{"formula": "Si5C3", "case": "isolated sheet", "xc": "DFT (PBE)", "remark": "doubtful: the cell and its end members may not have kept one structure", "mixing enthalpy ΔH_mix referenced to the corresponding pure C and Si sheets [meV/atom]": 241.3}